First-principles data

formula  space group  system  theory  remark  result
LaCu2Sb2S2O4  I4/mmm  neutral Sb vacancy, 44-atom cell, from the pure elements  LDA  doubtful: it includes the strain energy of another functional's geometry  formation energy 2.9 eV
tetragonal Ca2RuRh3Si4  P-4m2  neutral native Rh interstitial, 30-atom cell, from the pure elements  OFR2  doubtful: it includes the strain energy of another functional's geometry  formation energy 1.2 eV
monoclinic SrInClBr2  P21/m  (010) surface plane, 11.8 Å film  PBEsol  -  EA 2.4 eV
tetragonal HfAgGe2  P4/nmm  Sn substitutional on Ge (next to 4 Ge and 4 Hf), 1 in 16  r2SCAN  -  energy of substitution 0.3 eV
trigonal In3Al3NP5  P3m1  Fe substitutional on Al (site 1 of 3), 1 in 9  PBE0  doubtful: the moment doesn't fit the electron count, so bands are partly filled on this k-mesh  computed HOMO-LUMO energy gap ΔE_HL 0.000 eV; net spin magnetization integrated over the cell 4.5 Bohr magnetons; largest single-site spin moment (m_max) 3.766 Bohr magnetons
shcherbinaite (vanadium(V) oxide)  -  As substitutional on O (2-fold site), 1 in 20  r2SCAN  -  energy of substitution 2.2 eV
ZrNb2MoS8  P3m1  neutral Mo-on-Nb antisite (site 2 of 2), 36-atom cell  r²SCAN+rVV10  doubtful  density of states within about 0.4 eV of the Fermi energy 0.337 states/eV per atom; net spin magnetization integrated over the cell 3.072 Bohr magnetons; largest single-site spin moment (m_max) 0.527 Bohr magnetons
tetragonal Fe2NiGa  I4/mmm  -  PET-OMat-S (machine-learned potential)  -  C44 91.29 GPa; ν_H 0.355